First-principles data

formula, symmetry, case, theory, result
rhombohedral SeTeZn2, "R3m, no. 160", -, "strained cells' levels (r2SCAN, without spin-orbit coupling)", conduction-band deformation potential 5.1 eV
monoclinic Ge3Mg2O8, "C2/m, no. 12", -, Boltzmann equation in r2SCAN, "wave-like tunneling fraction of the lattice thermal conductivity at 300 K from the Boltzmann transport equation with r2SCAN 2.52 %; lattice thermal conductivity anisotropy ratio κ_max/κ_min at 300 K (BTE, r2SCAN) 1.71; r2SCAN BTE phonon thermal conductivity κph in the direction of poorest heat conduction at 300 K 14.28 W/(m·K); mean relative phonon linewidth at 300 K (BTE, r2SCAN) 1.39 %; avg. lattice thermal conductivity (LTC) at 300 K with the r2SCAN meta-GGA 19.04 W/(m·K)"
tetragonal CoOs3, "I4/mmm, no. 139", -, r2SCAN, cell volume per atom 13.8 Å³ per atom
orthorhombic CaS4Sc2, "Pnma, no. 62", (1 0 0)-oriented surface, r2SCAN+rVV10, surface energy γ 0.74 J/m^2